First-principles data

- aqueous complex formation ([Al(C2H4NO2)(H2O)4]^2+ + C2H4NO2^- = [Al(C2H4NO2)2(H2O)2]^+ + 2 H2O), ligand, in any protonation state: glycinate: DLPNO-CCSD(T)/CBS//B3LYP-D4 plus ωB97M-V/SMD solvation with no outer waters (remark: the same calculation in ωB97M-V/SMD missed its lab check; the method's mean absolute error on like measurements is 9.5 log units) log₁₀ K_bind (25 °C) 17.9
- solution-phase equilibrium NO3⁻ + [Au(NO3)(H2O)3]²⁺ ⇌ [Au(NO3)2(H2O)2]⁺ + H2O (solvent: water), ligand, in any protonation state: nitrate: DLPNO-CCSD(T)/CBS//B3LYP-D4 plus ωB97M-V/SMD solvation with no outer waters (remark: the same calculation in ωB97M-V/SMD missed its lab check; the method's mean absolute error on like measurements is 9.5 log units) log₁₀ K_bind (25 °C) 11.4
- the aqueous equilibrium [Sn(H2O)5]²⁺ + NH2OH ⇌ [Sn(NH2OH)(H2O)4]²⁺ + H2O, ligand, in any protonation state: hydroxylamine: PBE0-D3(BJ)/SMD//B3LYP-D4 with 12 explicit outer waters (remark: the same calculation in ωB97M-V/SMD missed its lab check; the method's mean absolute error on like measurements is 3.3 log units) log₁₀ K_bind (25 °C) -0.1
- the aqueous equilibrium [Ti(H2O)6]³⁺ + C2O4²⁻ ⇌ [Ti(C2O4)(H2O)4]⁺ + 2 H2O, ligand, in any protonation state: oxalate: r2SCAN-D4/SMD//B3LYP-D4 with no outer waters (remark: the same calculation in ωB97M-V/SMD missed its lab check; the method's mean absolute error on like measurements is 10.1 log units) log₁₀ K_bind (25 °C) 25.2